Relaxed structures from a DFT study of interstitial O at the perfect basal screw dislocation in GaN (P63mc)

They can include metastable forms and reference structures, such as a clean host or a free molecule. Learned potentials proposed many of the starting structures, and made any amorphous part.

The defect in the perfect supercell (Ga288N288O, charge +1, net moment 1 μB), relaxed in r2SCAN:
577
Lattice="16.5425 -15.5511 0 16.5425 15.5511 0 0 0 12.7345" pbc="T T T"
N 14.707 -11.008 0.003
N 20.27 -10.941 0.015
Ga 18.393 -10.389 0.024
N 18.382 -8.435 0.004
N 23.895 -8.414 0.003
Ga 20.22 -7.776 0.006
N 9.192 -5.828 -0.001
N 14.705 -5.821 -0.001
N 20.217 -5.826 0.003
N 25.732 -5.826 -0.001
Ga 12.866 -5.184 0
Ga 18.381 -5.182 0.003
Ga 23.896 -5.181 0
N 12.867 -3.234 0
N 18.38 -3.232 0.001
Ga 9.194 -2.598 0
Ga 14.706 -2.595 0.001
Ga 20.218 -2.592 0
N 3.685 -0.665 0.003
N 9.191 -0.644 0.002
N 14.706 -0.643 0
Ga 7.357 -0.006 0.003
Ga 12.869 -0.005 0.001
Ga 18.38 -0.002 0
N 12.869 1.948 0.001
N 18.38 1.95 -0.001
N 7.361 1.951 0.007
Ga 9.205 2.588 0.003
Ga 14.707 2.586 0
N 9.195 4.541 0.003
N 14.705 4.54 -0.001
Ga 7.362 5.186 0.006
Ga 12.867 5.175 0
N 12.863 7.128 -0.001
Ga 9.193 7.773 0.001
Ga 3.931 2.698 0.056
N 18.635 -13.269 0.434
N 15.631 -13.596 1.587
N 11.947 -11.011 1.589
N 17.443 -10.938 1.643
Ga 15.597 -10.334 1.6
Ga 21.169 -10.328 1.628
N 10.111 -8.419 1.59
N 15.617 -8.396 1.594
N 21.145 -8.392 1.606
Ga 11.947 -7.778 1.591
Ga 17.463 -7.775 1.596
Ga 22.987 -7.765 1.597
N 6.437 -5.83 1.59
N 11.949 -5.826 1.591
N 17.463 -5.825 1.593
N 22.978 -5.818 1.593
Ga 10.111 -5.189 1.591
Ga 15.624 -5.184 1.593
Ga 21.139 -5.181 1.593
Ga 26.649 -5.188 1.591
N 4.603 -3.245 1.597
N 10.111 -3.236 1.591
N 15.624 -3.234 1.592
N 21.136 -3.231 1.591
N 26.648 -3.235 1.589
Ga 6.443 -2.601 1.594
Ga 11.949 -2.595 1.592
Ga 17.461 -2.592 1.592
Ga 22.974 -2.593 1.591
Ga 28.484 -2.599 1.586
N 0.915 -0.667 1.593
N 6.437 -0.646 1.595
N 11.95 -0.643 1.593
N 17.462 -0.641 1.591
N 22.974 -0.641 1.589
N 28.488 -0.645 1.583
Ga 4.606 -0.006 1.603
Ga 10.114 -0.006 1.594
Ga 15.624 -0.004 1.592
Ga 21.136 -0.003 1.59
Ga 26.647 -0.005 1.586
Ga 32.166 -0.007 1.578
N 10.116 1.948 1.596
N 15.624 1.949 1.591
N 21.136 1.95 1.59
N 26.65 1.948 1.586
Ga 6.503 2.595 1.63
Ga 11.955 2.586 1.594
Ga 17.462 2.587 1.591
Ga 22.973 2.588 1.589
Ga 28.482 2.588 1.584
N 6.45 4.547 1.605
N 11.95 4.539 1.593
N 17.462 4.541 1.589
N 22.976 4.541 1.589
Ga 10.115 5.18 1.595
Ga 15.624 5.176 1.591
Ga 21.138 5.178 1.589
Ga 26.649 5.18 1.589
N 10.109 7.133 1.593
N 15.623 7.13 1.59
N 21.139 7.133 1.588
Ga 11.947 7.769 1.591
Ga 17.461 7.766 1.588
Ga 22.979 7.767 1.589
N 11.944 9.723 1.589
N 17.46 9.725 1.586
Ga 15.615 10.347 1.587
Ga 21.143 10.349 1.594
N 15.611 12.304 1.585
Ga 17.445 12.906 1.61
N 4.675 1.95 1.654
Ga 17.379 -12.849 1.823
Ga 14.677 -12.96 3.189
N 14.699 -11.008 3.186
N 20.222 -11 3.194
Ga 12.857 -10.367 3.184
Ga 18.395 -10.326 3.224
N 12.866 -8.417 3.184
N 18.387 -8.39 3.197
N 23.898 -8.413 3.19
Ga 9.191 -7.781 3.182
Ga 14.699 -7.766 3.19
Ga 20.226 -7.755 3.197
N 9.193 -5.828 3.183
N 14.704 -5.819 3.187
N 20.22 -5.812 3.188
N 25.731 -5.825 3.183
Ga 7.356 -5.191 3.183
Ga 12.865 -5.184 3.184
Ga 18.379 -5.181 3.186
Ga 23.895 -5.183 3.186
N 7.357 -3.237 3.185
N 12.867 -3.233 3.184
N 18.379 -3.231 3.184
N 23.892 -3.232 3.183
N 29.405 -3.236 3.178
Ga 3.68 -2.602 3.184
Ga 9.197 -2.599 3.185
Ga 14.705 -2.594 3.184
Ga 20.217 -2.593 3.183
Ga 25.729 -2.596 3.18
N 3.677 -0.641 3.184
N 9.196 -0.647 3.186
N 14.706 -0.642 3.184
N 20.217 -0.641 3.182
N 25.73 -0.643 3.177
N 31.248 -0.642 3.168
Ga 1.844 -0.007 3.183
Ga 7.363 -0.01 3.19
Ga 12.869 -0.005 3.185
Ga 18.38 -0.003 3.183
Ga 23.891 -0.003 3.18
Ga 29.403 -0.01 3.175
N 7.386 1.943 3.213
N 12.87 1.948 3.186
N 18.38 1.95 3.182
N 23.892 1.949 3.179
N 29.4 1.945 3.177
Ga 3.698 2.6 3.215
Ga 9.218 2.588 3.198
Ga 14.708 2.586 3.184
Ga 20.217 2.588 3.181
Ga 25.727 2.587 3.178
N 9.2 4.541 3.19
N 14.706 4.539 3.183
N 20.219 4.541 3.181
N 25.732 4.54 3.18
Ga 7.369 5.188 3.198
Ga 12.869 5.177 3.184
Ga 18.381 5.177 3.181
Ga 23.893 5.178 3.181
N 12.865 7.13 3.183
N 18.381 7.132 3.18
N 23.896 7.132 3.182
Ga 9.195 7.774 3.186
Ga 14.703 7.765 3.182
Ga 20.22 7.764 3.182
N 14.7 9.719 3.18
N 20.221 9.719 3.182
Ga 18.383 10.347 3.183
Ga 12.863 10.359 3.18
N 18.385 12.304 3.184
Ga 14.696 12.951 3.178
N 18.397 -13.602 3.261
N 15.62 -13.601 4.768
Ga 17.456 -12.956 4.821
N 11.943 -11.012 4.773
N 17.46 -11.003 4.792
Ga 15.619 -10.363 4.779
Ga 21.147 -10.364 4.791
N 10.11 -8.419 4.774
N 15.624 -8.414 4.777
N 21.14 -8.414 4.784
Ga 11.945 -7.777 4.775
Ga 17.458 -7.762 4.787
Ga 22.98 -7.774 4.781
N 6.435 -5.828 4.774
N 11.949 -5.826 4.776
N 17.46 -5.817 4.781
N 22.974 -5.823 4.777
Ga 10.111 -5.189 4.775
Ga 15.622 -5.179 4.779
Ga 21.139 -5.178 4.78
Ga 26.649 -5.189 4.774
N 4.598 -3.237 4.772
N 10.112 -3.236 4.777
N 15.623 -3.23 4.777
N 21.136 -3.229 4.777
N 26.648 -3.236 4.772
Ga 6.438 -2.6 4.776
Ga 11.95 -2.596 4.777
Ga 17.461 -2.592 4.777
Ga 22.973 -2.592 4.774
Ga 28.483 -2.6 4.769
N 0.915 -0.65 4.761
N 6.436 -0.645 4.778
N 11.951 -0.644 4.777
N 17.462 -0.641 4.775
N 22.973 -0.641 4.771
N 28.485 -0.646 4.764
Ga 4.603 -0.007 4.781
Ga 10.115 -0.007 4.78
Ga 15.624 -0.004 4.776
Ga 21.135 -0.003 4.773
Ga 26.645 -0.006 4.769
Ga 32.162 -0.009 4.765
N 4.61 1.948 4.796
N 10.122 1.946 4.787
N 15.625 1.948 4.775
N 21.135 1.95 4.772
N 26.644 1.947 4.769
Ga 6.45 2.589 4.79
Ga 11.958 2.586 4.781
Ga 17.462 2.586 4.774
Ga 22.971 2.587 4.771
Ga 28.476 2.587 4.769
N 6.438 4.541 4.782
N 11.951 4.539 4.777
N 17.462 4.539 4.773
N 22.976 4.54 4.772
Ga 10.117 5.18 4.782
Ga 15.625 5.175 4.774
Ga 21.138 5.177 4.773
Ga 26.647 5.18 4.773
N 10.11 7.132 4.778
N 15.623 7.129 4.773
N 21.139 7.13 4.773
Ga 11.948 7.769 4.775
Ga 17.46 7.763 4.772
Ga 22.977 7.769 4.773
N 11.944 9.723 4.771
N 17.459 9.718 4.77
Ga 15.62 10.355 4.77
Ga 21.141 10.358 4.773
N 15.621 12.312 4.766
Ga 17.458 12.945 4.77
N 18.393 -13.615 6.365
Ga 14.684 -12.963 6.353
N 14.7 -11.011 6.366
N 20.218 -11.011 6.377
Ga 12.86 -10.369 6.364
Ga 18.384 -10.358 6.379
N 12.866 -8.418 6.366
N 18.381 -8.412 6.375
N 23.895 -8.418 6.372
Ga 9.19 -7.78 6.365
Ga 14.702 -7.775 6.369
Ga 20.221 -7.771 6.373
N 9.192 -5.827 6.367
N 14.705 -5.825 6.369
N 20.218 -5.822 6.37
N 25.73 -5.827 6.365
Ga 7.355 -5.191 6.366
Ga 12.867 -5.186 6.368
Ga 18.381 -5.18 6.372
Ga 23.893 -5.185 6.368
N 7.354 -3.237 6.367
N 12.868 -3.235 6.368
N 18.38 -3.231 6.369
N 23.89 -3.234 6.366
N 29.404 -3.239 6.36
Ga 3.678 -2.604 6.364
Ga 9.194 -2.599 6.368
Ga 14.705 -2.594 6.369
Ga 20.217 -2.591 6.368
Ga 25.727 -2.597 6.363
N 3.676 -0.647 6.368
N 9.192 -0.645 6.37
N 14.706 -0.642 6.368
N 20.218 -0.64 6.366
N 25.727 -0.645 6.359
N 31.239 -0.648 6.35
Ga 1.838 -0.019 6.353
Ga 7.357 -0.007 6.371
Ga 12.869 -0.006 6.369
Ga 18.38 -0.003 6.367
Ga 23.889 -0.004 6.363
Ga 29.398 -0.009 6.356
N 7.359 1.946 6.38
N 12.872 1.947 6.371
N 18.38 1.949 6.366
N 23.887 1.949 6.362
N 29.397 1.946 6.358
Ga 3.686 2.587 6.381
Ga 9.199 2.586 6.374
Ga 14.709 2.585 6.368
Ga 20.218 2.586 6.365
Ga 25.721 2.588 6.359
N 9.193 4.539 6.371
N 14.706 4.538 6.366
N 20.22 4.539 6.364
N 25.73 4.54 6.364
Ga 7.359 5.181 6.375
Ga 12.87 5.177 6.368
Ga 18.382 5.174 6.364
Ga 23.892 5.179 6.364
N 12.866 7.13 6.366
N 18.382 7.128 6.362
N 23.896 7.132 6.365
Ga 9.191 7.772 6.369
Ga 14.703 7.765 6.364
Ga 20.22 7.766 6.364
N 14.701 9.719 6.36
N 20.22 9.721 6.363
Ga 12.863 10.358 6.363
Ga 18.381 10.352 6.359
N 18.382 12.308 6.354
Ga 14.697 12.947 6.356
N 15.61 -13.607 7.941
Ga 17.447 -12.963 7.902
Ga 28.479 -2.602 7.949
N 0.908 -0.659 7.933
N 28.478 -0.649 7.944
Ga 32.154 -0.016 7.941
N 26.635 1.946 7.95
Ga 28.462 2.588 7.941
N 17.457 9.712 7.947
N 15.618 12.305 7.948
Ga 17.455 12.937 7.939
N 11.943 -11.011 7.955
N 17.458 -11.011 7.966
Ga 15.617 -10.366 7.956
Ga 21.143 -10.368 7.964
N 10.11 -8.419 7.957
N 15.623 -8.418 7.96
N 21.137 -8.418 7.965
Ga 11.946 -7.778 7.958
Ga 17.459 -7.772 7.964
Ga 22.977 -7.776 7.963
N 6.436 -5.828 7.957
N 11.949 -5.827 7.96
N 17.461 -5.824 7.963
N 22.974 -5.825 7.96
Ga 10.111 -5.189 7.958
Ga 15.623 -5.184 7.961
Ga 21.138 -5.181 7.961
Ga 26.648 -5.19 7.956
N 4.597 -3.238 7.955
N 10.111 -3.236 7.959
N 15.624 -3.234 7.96
N 21.136 -3.231 7.96
N 26.644 -3.237 7.954
Ga 6.436 -2.6 7.957
Ga 11.95 -2.597 7.96
Ga 17.461 -2.592 7.96
Ga 22.973 -2.593 7.958
N 6.432 -0.645 7.962
N 11.949 -0.644 7.961
N 17.462 -0.641 7.959
N 22.974 -0.642 7.956
Ga 4.597 -0.008 7.96
Ga 10.113 -0.007 7.961
Ga 15.625 -0.004 7.96
Ga 21.136 -0.003 7.958
Ga 26.64 -0.007 7.951
N 4.597 1.947 7.977
N 10.115 1.946 7.963
N 15.626 1.948 7.96
N 21.136 1.95 7.957
Ga 6.439 2.588 7.966
Ga 11.953 2.585 7.961
Ga 17.463 2.586 7.958
Ga 22.972 2.587 7.956
N 6.434 4.54 7.966
N 11.949 4.538 7.959
N 17.463 4.539 7.957
N 22.976 4.54 7.956
Ga 10.114 5.179 7.961
Ga 15.624 5.173 7.957
Ga 21.138 5.175 7.956
Ga 26.646 5.18 7.955
N 10.108 7.131 7.96
N 15.622 7.126 7.954
N 21.14 7.129 7.954
Ga 11.946 7.767 7.957
Ga 17.46 7.759 7.952
Ga 22.977 7.768 7.957
N 11.942 9.72 7.953
Ga 15.619 10.35 7.951
Ga 21.141 10.356 7.954
N 18.375 -13.621 9.473
Ga 14.634 -12.964 9.5
N 14.7 -11.013 9.548
Ga 12.856 -10.367 9.547
Ga 18.389 -10.359 9.549
Ga 9.19 -7.781 9.549
N 25.731 -5.827 9.549
Ga 7.355 -5.191 9.549
N 7.355 -3.236 9.549
N 23.892 -3.233 9.549
N 29.396 -3.242 9.541
Ga 3.677 -2.609 9.544
Ga 25.729 -2.597 9.547
N 31.225 -0.657 9.525
N 25.73 -0.644 9.546
Ga 1.829 -0.035 9.518
Ga 23.891 -0.004 9.548
Ga 29.388 -0.015 9.535
N 23.891 1.948 9.548
N 29.368 1.94 9.531
Ga 20.218 2.587 9.549
Ga 25.726 2.586 9.547
N 14.705 4.539 9.55
N 20.22 4.541 9.549
N 25.733 4.539 9.548
Ga 18.381 5.176 9.549
Ga 23.893 5.178 9.548
N 12.863 7.128 9.549
N 18.381 7.13 9.547
N 23.896 7.131 9.548
Ga 14.701 7.759 9.545
Ga 20.222 7.76 9.546
N 14.696 9.712 9.539
N 20.224 9.713 9.545
Ga 18.385 10.332 9.532
Ga 12.859 10.355 9.545
N 18.388 12.282 9.517
Ga 14.686 12.938 9.532
N 20.219 -11.008 9.563
N 12.867 -8.418 9.55
N 18.38 -8.419 9.558
N 23.896 -8.417 9.554
Ga 14.703 -7.776 9.55
Ga 20.22 -7.767 9.551
N 9.192 -5.827 9.55
N 14.706 -5.827 9.553
N 20.217 -5.821 9.552
Ga 12.867 -5.187 9.551
Ga 18.379 -5.182 9.554
Ga 23.894 -5.184 9.55
N 12.868 -3.235 9.552
N 18.379 -3.232 9.552
Ga 9.194 -2.599 9.55
Ga 14.705 -2.594 9.552
Ga 20.217 -2.593 9.552
N 3.669 -0.646 9.554
N 9.191 -0.645 9.553
N 14.705 -0.643 9.552
N 20.218 -0.642 9.55
Ga 7.356 -0.009 9.552
Ga 12.869 -0.005 9.552
Ga 18.38 -0.003 9.551
N 7.36 1.945 9.553
N 12.869 1.947 9.552
N 18.381 1.95 9.55
Ga 3.672 2.594 9.557
Ga 9.201 2.586 9.552
Ga 14.707 2.586 9.551
N 9.194 4.539 9.553
Ga 7.362 5.184 9.552
Ga 12.867 5.175 9.551
Ga 9.192 7.772 9.551
Ga 17.29 -12.925 10.86
N 15.544 -13.621 11.089
N 11.947 -11.013 11.14
Ga 15.608 -10.36 11.145
Ga 21.161 -10.335 11.132
N 10.11 -8.42 11.141
N 15.626 -8.419 11.144
N 21.142 -8.397 11.141
Ga 11.946 -7.778 11.142
Ga 22.984 -7.767 11.145
N 6.437 -5.83 11.141
N 11.949 -5.827 11.143
N 17.462 -5.828 11.147
N 22.976 -5.819 11.144
Ga 10.111 -5.189 11.142
Ga 15.624 -5.183 11.143
Ga 21.137 -5.184 11.145
Ga 26.649 -5.189 11.14
N 4.602 -3.246 11.131
N 10.111 -3.236 11.143
N 15.624 -3.233 11.143
N 21.136 -3.233 11.143
N 26.647 -3.236 11.139
Ga 6.44 -2.599 11.139
Ga 11.95 -2.596 11.143
Ga 17.462 -2.592 11.144
Ga 22.973 -2.594 11.141
Ga 28.483 -2.602 11.136
N 0.867 -0.752 11.055
N 6.427 -0.64 11.146
N 11.949 -0.644 11.144
N 17.462 -0.641 11.143
N 22.974 -0.642 11.14
N 28.486 -0.646 11.136
Ga 4.592 -0.007 11.143
Ga 10.113 -0.006 11.144
Ga 15.624 -0.004 11.143
Ga 21.136 -0.003 11.141
Ga 26.645 -0.006 11.138
Ga 32.138 -0.036 11.113
N 10.114 1.947 11.145
N 15.625 1.949 11.143
N 21.136 1.95 11.141
N 26.646 1.947 11.14
Ga 6.463 2.591 11.137
Ga 11.953 2.585 11.144
Ga 17.462 2.587 11.142
Ga 22.973 2.587 11.14
Ga 28.479 2.586 11.138
N 6.441 4.543 11.146
N 11.948 4.538 11.143
N 17.462 4.54 11.141
N 22.976 4.54 11.14
Ga 10.114 5.179 11.145
Ga 15.624 5.175 11.141
Ga 21.138 5.177 11.141
Ga 26.648 5.179 11.14
N 10.108 7.131 11.143
N 15.622 7.13 11.139
N 21.14 7.131 11.141
Ga 11.947 7.767 11.141
Ga 17.461 7.764 11.139
Ga 22.979 7.766 11.14
N 11.944 9.721 11.139
N 17.458 9.723 11.135
Ga 15.606 10.332 11.135
Ga 21.143 10.348 11.134
N 15.591 12.283 11.129
Ga 17.428 12.858 11.084
N 17.462 -11.041 11.153
Ga 17.464 -7.776 11.151
N 4.597 1.954 11.157
O 18.09 -14.065 12.222
Ga 14.7 -12.957 12.724
Ga 12.859 -10.37 12.732
N 12.867 -8.419 12.733
Ga 9.191 -7.781 12.733
Ga 14.699 -7.768 12.733
Ga 7.355 -5.191 12.732
N 7.354 -3.236 12.733
N 23.893 -3.231 12.733
N 29.403 -3.238 12.729
Ga 3.707 -2.644 12.732
Ga 25.73 -2.596 12.731
N 20.218 -0.641 12.733
N 25.73 -0.643 12.73
N 31.249 -0.647 12.724
Ga 1.804 -0.386 12.669
Ga 23.891 -0.004 12.732
Ga 29.403 -0.008 12.726
N 23.892 1.949 12.732
N 29.412 1.948 12.729
Ga 20.218 2.588 12.733
Ga 25.727 2.587 12.731
N 20.219 4.541 12.732
N 25.733 4.54 12.732
Ga 18.381 5.177 12.732
Ga 23.894 5.178 12.732
N 18.381 7.133 12.731
N 23.897 7.131 12.732
Ga 14.701 7.759 12.733
Ga 20.22 7.767 12.732
N 14.697 9.712 12.732
N 20.219 9.726 12.731
Ga 12.86 10.357 12.731
Ga 18.38 10.352 12.728
N 18.376 12.328 12.721
Ga 14.696 12.942 12.726
